First-principles data

formula & space group & theory & remark & net magnetic moment μ [μ_B/atom] \\
\hline
Cu$_8$Mn & I4/mmm & DFT-LDA & not the ground state & 0.43 \\